First-principles data

GeSi (P3m1), uniaxial strain ∥ [1-100]: -1% | PBE | lowest ω_opt(Γ) (< 0 if imaginary) 61.24 cm^-1
HfMoN2 (P-6m2), -4.5% (0001) biaxial strain | PBE | lowest ω_opt(Γ) (< 0 if imaginary) -102.3 cm^-1